{"compound": "freestanding ZrO2 membrane with (100) faces and 4 cation layers, derived from the centrosymmetric Pbcn polymorph", "system": "indices based on a 5.0 × 5.6 × 5.2 Å unit cell, bare surfaces", "method": "HSE06 on r2SCAN+rVV10 geometries", "remark": "not checked against measurements", "relative energy of the parent bulk polymorph, referenced to bulk monoclinic P21/c [meV per cation]": 112.1}
{"compound": "freestanding polar orthorhombic (Pmn2_1) HfO2 (011) slab with 5 cation layers", "system": "indexed on a 3.4 × 5.1 × 3.8 Å cell, in-plane lattice relaxed, with areas as cut, bare, faces named by its polarization as cut", "method": "r2SCAN+rVV10", "remark": "not checked against measurements", "relative energy of the parent bulk polymorph, referenced to bulk monoclinic P21/c [meV per cation]": 109.9}
{"compound": "substrate-free Hf0.5Zr0.5O2 film with a thickness of 8 cation layers, cut parallel to the (101) plane of the polar Pca21 crystal", "system": "polar c axis, alternating Hf and Zr planes, relaxed in-plane lattice parameters, as-cut areas used, clean surfaces labeled by the as-cut polarization", "method": "HSE06 on r2SCAN+rVV10 geometries", "remark": "not checked against measurements", "relative energy of the parent bulk polymorph, referenced to bulk monoclinic P21/c [meV per cation]": 66.5}